Computed values

transition-state theory on r²SCAN+rVV10 gives one Ar atom in porous organosilicate glass (SiCOH) with a CH3:Si ratio of 2:3 (Si27C18O45H54 model) (diffusion bottleneck in a single cell, its center 2.94 Å from the closest atom of the guest-free glass, closest contact d(Ar–H) = 2.98 Å) (remark: not checked against measurements; the glass is a bond-switching model; may be far too high, as there is hardly a barrier; uncertain by an order of magnitude or more; a real film may be far more permeable) a common logarithm of that cell's permeation coefficient in mol/(m s Pa) for a dilute gas at 25 °C of -10.4, a common logarithm of that cell's permeation coefficient in mol/(m s Pa) for a dilute gas at 200 °C of -11.0 and a common logarithm of that cell's permeation coefficient in mol/(m s Pa) for a dilute gas at 400 °C of -11.3.
transition-state theory on r²SCAN+rVV10 gives one CO2 molecule in amorphous SiO2 (densified) (permeation bottleneck of one glass cell, within a ring comprising 9 silicon and 9 oxygen atoms, nearest atom of the undisturbed matrix 1.87 Å from the centre, shortest contact 2.25 Å, O to O) (remark: not checked against measurements; the glass is a bond-switching model; uncertain by an order of magnitude or more; a real film may be far more permeable) a common logarithm of that cell's permeation coefficient in mol/(m s Pa) for a dilute gas at 25 °C of -59.1, a common logarithm of that cell's permeation coefficient in mol/(m s Pa) for a dilute gas at 200 °C of -43.3, a common logarithm of that cell's permeation coefficient in mol/(m s Pa) for a dilute gas at 400 °C of -35.3 and a common logarithm of that cell's permeation coefficient in mol/(m s Pa) for a dilute gas at 900 °C of -27.0.
transition-state theory on r²SCAN+rVV10 gives one H2O molecule in Si40O40N18C10H14 model of amorphous SiOCN with 11 at.% hydrogen (diffusion bottleneck in a single cell, its center 3.09 Å from the closest atom of the guest-free glass, closest contact d(H–O) = 2.18 Å) (remark: not checked against measurements; the glass is a bond-switching model; may hold only below about 10^1 Pa; for the intact gas, which may also react with the glass; the top is approximate, as no saddle converged; uncertain by an order of magnitude or more; a real film may be far more permeable) a common logarithm of that cell's permeation coefficient in mol/(m s Pa) for a dilute gas at 25 °C of -7.3.
transition-state theory on r²SCAN on r²SCAN+rVV10 geometries predicts that one CO2 molecule in H-free amorphous silicon oxycarbide with 9 at.% C (Si42C10O64 model) (remark: not checked against measurements; the glass is a bond-switching model; may hold only below about 10^3 Pa; for the intact gas, which may also react with the glass; uncertain by an order of magnitude or more; a real film may be far more permeable; in some cells one of the path's saddles is unconfirmed, so the barrier may be too low) has a decadic logarithm of the gas permeability coefficient in mol/(m s Pa), low-concentration limit, 25 °C, median of 5 model cells of -27.7.